{"formula": "α-cristobalite SiO2(101) with 4.9 single Si-OH groups per nm²", "case": "reaction O-Ta(NMe2)4* + OH → O-Ta(NMe2)3(OH)* + NMe2 (ligand's substitution by a radical; following O-H* + Ta(NMe2)5 → O-Ta(NMe2)4* + HNMe2; the grafted Ta is bonded to one O of the surface), lateral cell area of 1.63 nm²", "xc": "r2SCAN+rVV10", "remark": "not checked against measurements; an electron probably moves on adsorption; the surface has already gained unpaired spins", "adsorption energy before reaction (negative if bound) [eV]": -2.87}